Computed values

formula, symmetry, system, functional, result
Mg2Cd4Se4TeS, "Cm, #8", -, M06-SX, calculated lowest direct band-gap energy E_dir 2.102 eV; direction-averaged hole mass m_h (harmonic mean) 0.382 m0
LuF3 (lutetium fluoride), "Pm-3m, #221", uniaxially strained by +1.2% along [001], PBEsol, calculated lowest direct band-gap energy E_dir 6.127 eV
C14H10Al2Cl4O4, P-1, -, HSE06+D3(BJ), calculated lowest direct band-gap energy E_dir 4.228 eV
SrZn2F6, C2/m, -, GLLB-SC, calculated lowest direct band-gap energy E_dir 8.545 eV
Cs2K2ZrSe4, C222, -, HSE06, calculated lowest direct band-gap energy E_dir 3.211 eV
Y3Ta2N5O2, "I4/mmm, #139", at p = 15 GPa, LC-ωPBE, calculated lowest direct band-gap energy E_dir 6.658 eV
C5H4N2O3Se2, "P-1, #2", at p = 3 GPa, r2SCAN+D3(BJ), calculated lowest direct band-gap energy E_dir 2.276 eV
BaHfSb2O8, "C2/m, #12", "under biaxial strain of +1.5% in the (001) plane, other dimensions fixed", HSE06, calculated lowest direct band-gap energy E_dir 4.324 eV; E_strain 2.641 meV/atom; mean in-plane normal stress in the tension-positive convention 1.925 GPa